Simulation summary

According to DFT-r2SCAN, CoPt$_{2}$ in R-3m has a calculated density of 17.49 g cm⁻³, a formation energy with respect to competing phases of 53 meV atom⁻¹, an atomisation energy per atom of 5.46 eV atom⁻¹ and a DOS at E$_{F}$ of 0.81 per eV per atom. At the r2SCAN+D4 level, Li$_{2}$UN$_{2}$ in P-3m1 shows a calculated density of 8.08 g cm⁻³ and a formation energy with respect to competing phases of 39 meV atom⁻¹. At the r2SCAN+U level, FeAl$_{8}$(AsO$_{4}$)$_{9}$ in C2 shows a calculated density of 3.38 g cm⁻³ and a formation energy with respect to competing phases of 4 meV atom⁻¹. At the r2SCAN+rVV10 level, Ac$_{5}$Sb$_{4}$F$_{3}$ in C2 shows a calculated density of 7.56 g cm⁻³ and an atomisation energy per atom of 5.22 eV atom⁻¹. According to DFT-r2SCAN, YNiSi2 in Cmcm has a calculated density of 5.24 g cm⁻³, a formation energy with respect to competing phases of -30 meV atom⁻¹, an atomisation energy per atom of 5.40 eV atom⁻¹ and a DOS at E$_{F}$ of 0.34 per eV per atom. According to DFT-r2SCAN, BaThRh$_{2}$ in P-6m2 has a calculated density of 8.97 g cm⁻³, a formation energy with respect to competing phases of 130 meV atom⁻¹, an atomisation energy per atom of 5.25 eV atom⁻¹ and a DOS at E$_{F}$ of 0.33 per eV per atom. At the r2SCANh level, Mg16Hf15RuN32 in P-4m2 shows a calculated density of 8.51 g cm⁻³. At the DFT-r2SCAN level, La$_{2}$Mo$_{3}$O$_{12}$ in C2/c shows a calculated density of 4.87 g cm⁻³, a formation energy with respect to competing phases of -7 meV atom⁻¹ and an atomisation energy per atom of 6.20 eV atom⁻¹. Measurements on it find a density of 4.77 g/cm³ (289 K). According to r2SCAN+rVV10, Sr$_{5}$Bi$_{2}$Sb$_{2}$ in Cmce has a calculated density of 5.61 g cm⁻³, a formation energy with respect to competing phases of 8 meV atom⁻¹ and an atomisation energy per atom of 3.44 eV atom⁻¹. At the DFT-r2SCAN level, PmAlO3 in I4/mcm shows a calculated density of 7.00 g cm⁻³ and a formation energy with respect to competing phases of 5 meV atom⁻¹. At the DFT-r2SCAN level, Zr$_{3}$TaN$_{4}$ in P4/mmm shows a calculated density of 9.09 g cm⁻³, a formation energy with respect to competing phases of 119 meV atom⁻¹, an atomisation energy per atom of 7.21 eV atom⁻¹ and a DOS at E$_{F}$ of 0.34 per eV per atom. At the DFT-r2SCAN level, Th$_{7}$Ni$_{3}$ in P6$_{3}$mc shows a calculated density of 11.54 g cm⁻³, a formation energy with respect to competing phases of -3 meV atom⁻¹, an atomisation energy per atom of 5.81 eV atom⁻¹ and a DOS at E$_{F}$ of 1.08 per eV per atom. At the r2SCAN+rVV10 level, Cs2(S7O22)(SO3) in P1 shows a calculated density of 2.82 g cm⁻³, a formation energy with respect to competing phases of 15 meV atom⁻¹ and an atomisation energy per atom of 4.17 eV atom⁻¹. According to DFT-r2SCAN, Re$_{5}$CN in P-6m2 has a calculated density of 19.04 g cm⁻³, a formation energy with respect to competing phases of 11 meV atom⁻¹, an atomisation energy per atom of 7.13 eV atom⁻¹ and a DOS at E$_{F}$ of 0.30 per eV per atom. According to DFT-r2SCAN, MgHg$_{8}$Zn$_{3}$S$_{12}$ in Fmm2 has a calculated density of 6.39 g cm⁻³, a formation energy with respect to competing phases of 33 meV atom⁻¹ and an atomisation energy per atom of 2.40 eV atom⁻¹. At the r2SCAN+rVV10 level, TlRhO$_{2}$(OH)$_{2}$ in P2$_{1}$ shows a calculated density of 8.09 g cm⁻³, a formation energy with respect to competing phases of 17 meV atom⁻¹ and an atomisation energy per atom of 4.01 eV atom⁻¹.